Simulation summary

According to DFT (PBE), rhombohedral Bi₂FeLaO₆ (R3, #146) (remark: doubtful) has a hole mass (harmonic mean over directions) of 2.074 m_e.
According to PW91, rhombohedral CCdO₃ (R3̄c, #167) (at the lattice parameters of MgCO₃) has a hole mass (harmonic mean over directions) of 1.421 m_e.
According to DFT (PBE), tetragonal O₆Pb₂SnTi (P4/mmm, #123) has a hole mass (harmonic mean over directions) of 0.486 m_e.
According to DFT (r2SCAN), MgZnSc4O8 (F-43m) (+2.4% uniaxial strain along [001], other dimensions held) has a hole mass (harmonic mean over directions) of 1.227 m_e, an energy relative to the unstrained cell of 4.750 meV/atom and a uniaxial stress, positive in tension of 5.653 GPa.
According to RPBE, trigonal HfO₈Si₃ (P3, #143) (at the lattice parameters of GeSi₃O₈) has a hole mass (harmonic mean over directions) of 2.232 m_e.
At the LAK level, KLaSn2O6 (P4/mmm) (remark: doubtful) shows a hole mass (harmonic mean over directions) of 1.918 m_e.
At the DFT (PBE) level, GaAl3O6 (R3) (+2.4% biaxial strain in the (0001) plane, other dimensions held) shows a hole mass (harmonic mean over directions) of 1.868 m_e, an energy relative to the unstrained cell of 17.13 meV/atom and a mean in-plane stress, positive in tension of 12.43 GPa.
At the DFT (PBEsol) level, tetragonal Cl₅Cs₃Zn (I4/mcm, #140) (+1.5% uniaxial strain parallel to [100]) (remark: doubtful) shows a hole mass (harmonic mean over directions) of 2.173 m_e.
At the DFT-LDA level, rhombohedral AsSbSe₂Te (R3m, #160) (remark: doubtful: the gap is so narrow that the bands may be inverted) shows a hole mass (harmonic mean over directions) of 0.129 m_e.
According to DFT-LDA, Pb2ZrTiO6 (Amm2) (+1% uniaxial strain along [100]) has a hole mass (harmonic mean over directions) of 0.526 m_e, an energy relative to the unstrained cell of 0.705 meV/atom and a uniaxial stress, positive in tension of 1.804 GPa.
According to DFT-LDA, trigonal ordered In₀.₅Ga₀.₂₅Al₀.₂₅N (P3m1, #156) (+1% (0001) biaxial strain, out-of-plane dimension fixed) has a hole mass (harmonic mean over directions) of 0.271 m_e.
According to DFT (PBE), monoclinic ordered Hf₀.₅Zr₀.₅SSe (Cm, #8) (+1.5% uniaxial strain parallel to [001]) has a hole mass (harmonic mean over directions) of 0.306 m_e.
At the DFT-LDA level, cubic Br₆K₂Se (Fm3̄m, #225) (-1% uniaxial strain parallel to [110]) (remark: doubtful) shows a hole mass (harmonic mean over directions) of 0.858 m_e.
According to PBE+D4, rhombohedral ordered Mg₀.₂Zn₀.₈S (R3m, #160) (-1.5% biaxial strain parallel to (0001)) has a hole mass (harmonic mean over directions) of 0.465 m_e.
According to PW91, tetragonal Nb₂O₁₀TaV (P4̄, #81) (remark: doubtful) has a hole mass (harmonic mean over directions) of 1.857 m_e.
According to DFT (PBE), trigonal ordered SnZn₀.₅Cd₁.₅S₀.₅Se₂.₅ (P3m1, #156) has a hole mass (harmonic mean over directions) of 0.956 m_e.
According to DFT (r2SCAN), vacancy-ordered double perovskite Cl₆Rb₂Sn (remark: doubtful) has a hole mass (harmonic mean over directions) of 1.578 m_e.
At the DFT (PBEsol) level, hexagonal La₂O₂S (P3̄m1, #164) (-2.4% uniaxial strain parallel to [0001]) shows a hole mass (harmonic mean over directions) of 1.777 m_e, an energy relative to the unstrained cell of 4.428 meV/atom and a uniaxial stress, positive in tension of -2.937 GPa.
At the rev-vdW-DF2 level, orthorhombic SiSe2 (Ibam) (+3% biaxial strain in the (100) plane) shows a hole mass (harmonic mean over directions) of 1.221 m_e, an energy relative to the unstrained cell of 8.139 meV/atom and a mean in-plane stress, positive in tension of 1.593 GPa.
At the LAK level, Mg3Hf2O7 (Cmc21) (remark: doubtful) shows a hole mass (harmonic mean over directions) of 1.111 m_e.
Experiment gives GaSe (hexagonal, P63/mmc) at ambient pressure a hole mass of 0.2 m_e (along c). According to r²SCAN+D3(BJ), 2H β-GaSe (1 GPa) has a hole mass (harmonic mean over directions) of 0.261 m_e.
According to PBE+D3(BJ), SbSI (Pnma) (+2% biaxial strain in the (001) plane) (remark: doubtful) has a hole mass (harmonic mean over directions) of 0.470 m_e.
At the DFT-LDA level, orthorhombic ordered Sr₀.₅Ca₀.₅CO₃ (Pmc2₁, #26) shows a hole mass (harmonic mean over directions) of 3.785 m_e.
According to LAK, trigonal Ga₂InO₆Y (P3̄m1, #164) (-1.5% biaxial strain parallel to (0001)) has a hole mass (harmonic mean over directions) of 2.063 m_e.
At the rev-vdW-DF2 level, h-BN (+1% biaxial strain parallel to (0001)) (remark: doubtful) shows a hole mass (harmonic mean over directions) of 0.949 m_e.
According to DFT (PBEsol), Sc3In2N5 (C2/m) (remark: doubtful: the differences between the cells may be largely numerical noise or rounding) has a hole mass (harmonic mean over directions) of 0.498 m_e.
At the RPBE level, a two-dimensional crystal of ordered WSe₁.₅Te₀.₅ shows a hole mass (harmonic mean over directions) of 0.457 m_e.
At the WC level, trigonal CdMgTe₃Zn (P3m1, #156) shows a hole mass (harmonic mean over directions) of 0.231 m_e.
According to r²SCAN+rVV10, rhombohedral ClISe (R3̄, #148) has a hole mass (harmonic mean over directions) of 0.783 m_e.
At the GLLB-SC level, ferroelectric LiO₃Ta (R3c, #161) (-2.4% biaxial strain parallel to (0001)) shows a hole mass (harmonic mean over directions) of 1.929 m_e.
According to DFT (PBE), trigonal InN₃Sc₂ (P3̄m1, #164) has a hole mass (harmonic mean over directions) of 0.409 m_e.
According to AM05, rhombohedral ordered MgGe₀.₅Si₀.₅O₃ (R3, #146) has a hole mass (harmonic mean over directions) of 2.232 m_e.